Calculated properties

binary-encounter-Bethe (BEB) theory on G0W0 levels//ωB97X-D3(BJ) run on gaseous InCl3, name: indium trichloride (remark: not checked against measurements) finished: total electron-impact ionization cross section at 15 eV = 1.81 Å², total electron-impact ionization cross section at 20 eV = 5.19 Å², total electron-impact ionization cross section at 30 eV = 9.44 Å², total electron-impact ionization cross section at 50 eV = 13.0 Å², total electron-impact ionization cross section at 70 eV = 13.6 Å², total electron-impact ionization cross section at 100 eV = 13.2 Å²
binary-encounter-Bethe (BEB) theory on G0W0 levels//ωB97X-D3(BJ) run on gaseous PtF6, name: platinum hexafluoride (remark: not checked against measurements) finished: total electron-impact ionization cross section at 15 eV = 0.0507 Å², total electron-impact ionization cross section at 20 eV = 1.43 Å², total electron-impact ionization cross section at 30 eV = 5.06 Å², total electron-impact ionization cross section at 50 eV = 9.09 Å², total electron-impact ionization cross section at 70 eV = 10.9 Å², total electron-impact ionization cross section at 100 eV = 11.8 Å²